First-principles data

When Hf<sub>6</sub>P<sub>3</sub>Se<sub>4</sub>S<sub>2</sub> (C2/m, monoclinic) is calculated with r²SCAN+D3(BJ), the mean atomic volume is 21.3 Å³ per atom.